Computed values

## ordered Mg₀.₁Zn₀.₄Cd₀.₁Hg₀.₄Se₀.₄Te₀.₆ [P1]
PET-MAD-S 1.6+D3(BJ) (machine-learned potential) results
B0: 47 GPa

## Rh3Cu7 [C2/m]
GGA-PBEsol results
B0: 201 GPa

## KTi3O6 [P21/m]
GGA-PBEsol results
B0: 104 GPa

## W₄Mo₃ [R3m]
PET-OMat-S (machine-learned potential) results
B0: 275 GPa

## CaMgAu2 [R-3m]
GGA-PBEsol results
B0: 46 GPa

## Zn₂PbSnTe₄ [P2/m]
PET-OMAD-S (machine-learned potential) results
B0: 50 GPa

## Zr₃MnAl₃Si₂ [P6̄2m]
SevenNet-l3i5 (machine-learned potential) results
B0: 122 GPa

## In₂GaAsSb₂ [I4̄m2]
MACE-MPA-0 (machine-learned potential) results
B0: 46 GPa